DFT results

1. monoclinic HfO2 in P21/c, Sc on Hf's site next to interstitial Li, charge +1, spin 1/2, about C1 symmetry, nucleus: O with 1 Li at 2.07 Å, 2 Hf at 2.08 to 2.16 Å and 1 Sc at 2.10 Å, 2.62 Å from the atom with the most spin: r2SCAN on HSE06 geometries (remark: in a test radical the isotropic part was over 25% off the all-electron value) isotropic part of the ¹⁷O hyperfine tensor -20.1 MHz, axial component of the ¹⁷O hyperfine tensor, (A∥ − A<sub>iso</sub>)/2 -17.7 MHz
2. Sb in place of one Ti atom 0.8 Å below the Si/Ti-terminated TiSi(210) surface, axes b < c < a, Sb relaxes off the site: r2SCAN+rVV10 on rescaled rev-vdW-DF2 geometries (remark: the same calculation in rev-vdW-DF2 missed its lab check on pure metals) formation energy of substitutional Sb at the Ti site relative to SbH<sub>3</sub>(g) − 3/2 H<sub>2</sub>(g) and Ti(s) 1.09 eV, segregation energy ΔE<sub>seg</sub> referenced to a like site 5.1 Å beneath the surface (negative values favour this site) -2.94 eV
3. cristobalite-like germanium diselenide in I-42d, substitutional Li on the Ge site (Li<sub>Ge</sub>): r2SCAN+rVV10 with HSE06 band edges (remark: a charge may not be stable) (+3/+2) triple donor level above the valence band 0.22 eV, (+3/+2) triple donor level below the conduction band 2.15 eV, (+2/+1) double donor level above the valence band 0.28 eV, (+2/+1) double donor level below the conduction band 2.10 eV, (+1/0) donor level above the valence band 0.61 eV, donor ionization energy (+1/0) 1.76 eV
4. Ho-substituted polar orthorhombic Hf<sub>0.5</sub>Zr<sub>0.5</sub>O<sub>2</sub> with Ho on 12.5% of cation sites and 3.12% of the O sites vacant to compensate it, stress-free, Hf<sub>14</sub>Zr<sub>14</sub>Ho<sub>4</sub>O<sub>62</sub> SQS supercell, one configuration: r2SCAN+rVV10 effective coordination number of oxygen 3.4, mean bond distance of O to its bonded neighbours 2.144 angstrom
5. reaction Ni(CH2CHCH2)(Cp)* → Ni(cyclo[CCHCHCHCH])(CH2CHCH2)* + H* on Ni-terminated δ-Ni2Si(100) (axes b < a < c) precovered with 2.9 N(CH3)2 per nm², surface cell area 1.05 nm²: rev-vdW-DF2 (remark: this method missed its lab check on clean surfaces' barriers; the layer rearranges into a higher form than its reference, and a lower one may exist) TS energy vs. gas-phase reactant -0.40 eV
6. OH-terminated α-cristobalite SiO<sub>2</sub>(101) with 4.9 single Si-OH groups per nm², band of the O-H stretch of OH bonded to In (2 modes per cell) at the reacting site before the step In-O-H* + HfCl4 → In-O-HfCl3* + HCl (earlier: InMe3 binds at O-H and loses Me as CH4, then H2O replaces the grafted group's Me with OH, releasing CH4 (twice)), cell area 1.6 nm²: PBEsol ⟨d⟩ of the stretching bonds 0.973 angstrom
7. near-interfacial O vacancy in the am-Al<sub>2</sub>O<sub>3</sub>/ZnO(11-20) heterostructure, 5.3 Å into the amorphous Al2O3 from interface 1, total charge 0, reaction: the O vacancy + H2 → 2 H on its cations: RPBE (remark: one path at one site in one model; not checked against measurements) energy of the initial state with respect to the neutral site plus free H<sub>2</sub> 0.80 eV, transition-state energy relative to the isolated neutral site and gas-phase H<sub>2</sub> 1.53 eV, energy of the final state with respect to the neutral site plus free H<sub>2</sub> -0.18 eV
8. saddle point for the gas-phase W(CH<sub>3</sub>)<sub>5</sub>Cl + HCl → W(CH<sub>3</sub>)<sub>4</sub>Cl<sub>2</sub> + CH<sub>4</sub> protonolysis reaction, singlet pathway: ωB97X-D3(BJ) H···C separation in the nascent bond 1.61 angstrom, MBO of the forming H–C bond 0.19
9. gas-phase abstraction Ir(ethylcyclopentadienyl)(CO)2 + OH → Ir(cyclo[C(CH<sub>2</sub>CH<sub>2</sub>)CHCHCHCH])(CO)<sub>2</sub> + H<sub>2</sub>O: transition-state theory with Eckart tunneling on ωB97M-V//ωB97X-D3(BJ) (remark: not checked against measurements) decadic logarithm of the fraction of reactive collisions in the infinite-pressure limit at 100 °C -3.7, decadic logarithm of the fraction of reactive collisions in the infinite-pressure limit at 200 °C -3.9, decadic logarithm of the fraction of reactive collisions in the infinite-pressure limit at 300 °C -3.9, decadic logarithm of the fraction of reactive collisions in the infinite-pressure limit at 400 °C -3.9
10. Ir(111) (clean), gain peak (mostly the umbrella of CH3 bonded to Si) in the infrared difference spectrum (after less before, reacting groups only, field normal to the surface, 20 cm-1 line width) of the step SiHMe3 → SiMe3* + H*, cell area 1.0 nm²: r2SCAN+rVV10 (remark: such values missed their lab check in r2SCAN+rVV10; the product may have lower forms) vibrational frequency in the harmonic approximation 1257 cm-1
11. reaction SiCH3* → CH3* + Si* on Co/Si-terminated CoSi(100) precovered with 6.8 N per nm², surface cell area 1.17 nm²: rev-vdW-DF2 (remark: this method missed its lab check on clean surfaces' barriers; the surface itself rearranges; the layer rearranges into a lower form than its reference; the layer has a lower arrangement that the search missed; counts from the reactant's rearranged layer; may include a further rebuilding of the surface) activation barrier relative to the adsorbed reactant 1.09 eV
12. the reaction Si3H8* → SiH3SiHSiH3* + H* on Si-terminated NbSi2(10-12) precovered with 16.3 F per nm², 1.53 nm² cell: r2SCAN+rVV10//rev-vdW-DF2 (remark: the same calculation in rev-vdW-DF2 missed its lab check on clean surfaces' barriers; the surface itself rearranges; the layer rearranges into a lower form than its reference; it may split as it lands; the layer has a lower arrangement that the search missed; counts from the reactant's rearranged layer; may include a further rebuilding of the surface) activation barrier relative to the adsorbed reactant 0.97 eV
13. AlN(10-10), with one NH2 on each top Al and one H on each top N, reaction N-AlMe(OiPr)* + NH2 → N-Al(OiPr)(CH2)* + NH3 (hydrogen abstraction by a radical; following N-H* + AlMe2(OiPr) → N-AlMe(OiPr)* + CH4; the grafted Al is bonded to one N and one NH2 of the surface), 0.93 nm² cell: r2SCAN+rVV10 vibrational zero-point contribution to the energy barrier from the adsorbed state -0.12 eV, ZPE(adsorbed pre-reaction complex) − ZPE(separated reactants) 0.10 eV
14. TiF<sub>4</sub> adsorbed at 8.8 H nm⁻² precoverage on the Al-terminated γ-TiAl(110) surface, surface cell area 1.37 nm²: r2SCAN+rVV10//rev-vdW-DF2 (remark: the same calculation in rev-vdW-DF2 missed its lab check on clean surfaces; the slab's lower magnetic state isn't used) adsorption energy E<sub>ads</sub> (negative = bound) -2.85 eV, ΔE<sub>ads</sub> relative to the clean surface (positive = weaker adsorption) 0.05 eV
15. a-InZnO (In:Zn = 1:1), O atom (neighbours Zn at 1.99 Å (which has 4 O), Zn at 1.99 Å (4 O), In at 2.16 Å (5 O), In at 2.17 Å (6 O)), pristine, quenched model 6, 1 eV broadening, energies calibrated against the measured ZnO peak: r2SCAN with a full core hole (remark: such values missed their lab check; a learned potential made the glass) O K-edge absorption onset at a cross section of 0.25 Mb 531.81 eV, O K-edge XAS centroid (528–548 eV) 538.57 eV, O K-edge XAS peak position (1st of 2 peaks) 534.0 eV, energy of the 2nd of 2 peaks in the O K-edge XANES 537.9 eV
16. hydroxyl-covered wurtzite-type ZnO(0001) bearing 5.6 bridge-bonded OH groups per square nanometer, F atom (bonded to Si; one of 4 alike) of intact adsorbed SiF4, surface concentration Γ = 0.92 nm⁻²: HSE06 ΔSCF on r2SCAN+rVV10 geometries (remark: not checked against measurements; the slab has an unscreened polarization field; a bond of the surface opens) ΔBE(F 1s) vs. F bonded to Si in SiF<sub>4</sub>(g) -4.60 eV